Calculated properties

crystal	case	theory	remark	⁶⁷Zn quadrupole coupling constant (C_Q) [MHz]	electric field gradient asymmetry parameter
InGaZnO$_{4}$ quenched into the amorphous state at 3 K ps⁻¹	Zn atom (bonded to 4 O; 2.64 Å from the defect) at an O vacancy holding one H (charge -1; as H on metal; the missing O was bonded to 2 In and 1 Ga; nearest metals Ga at 1.5 Å, In at 1.8 Å, In at 2.3 Å, Zn at 3.1 Å and Zn at 3.2 Å)	DFT (r2SCAN)	such values missed their lab check; a learned potential made the glass; it may ionize in a larger cell; metals trap two of the electrons, and in HSE06 such forms are almost never as stable as charge +1	-21.3	0.89